Simulation summary

## In3AlZn2Y6 (I4mm)
r²SCAN results
density of states N(E) averaged over approximately E_F ± 0.4 eV: 0.536 states/eV per atom